Calculated properties

According to DFT-r2SCAN, La2Lu2SiGeO in I4mm (periodic 1/1 multilayer) has a calculated density of 7.606 g/cm3, an average nearest-neighbor distance ⟨d_NN⟩ of 2.633 Å, a lattice parameter along the a axis of 4.478 Å, a c-axis length of 16.21 Å, an average distance d_avg from Ge to the 9 nearest atoms of 3.164 Å and an average distance d_avg from Si to the 9 nearest atoms of 3.146 Å.